{"formula": "a-Hf2Si2O5N2", "case": "reaction Si-N + H2 → Si-H + H-N of one molecule with one Si-N bond, at one 1.74 Å bond picked as typical, with the attacked Si bonded to 1 O and 3 N, and the leaving N to 2 Si and 1 Hf at angles of 91° and 138° to the bond", "xc": "rev-vdW-DF2 on r2SCAN+rVV10 geometries", "remark": "barely checked against measurements; a learned potential made the glass; other bonds change too; probably about 0.2 eV too low, to judge by coupled cluster on molecules; the search is unsure in glasses with a metal; the attacked bond doesn't fully break", "energy of the transition state with respect to the separated reactants (free molecule and glass) [eV]": 2.62, "energy barrier relative to the most stable pre-reaction complex at the bond [eV]": 2.78}